Computed values

r²SCAN predicts that zirconium at the iridium position (Zr_Ir) in B2 AlIr (1 in 16) has a near-Fermi-level density of states (DOS, window half-width ≈ 0.4 eV) of 0.425 states/eV per atom. r²SCAN gives tetragonal ZnPdLaGe₂(100) surface (I4̄m2, #119) (8.4 Å film) a calculated E_gap of 0.0 eV.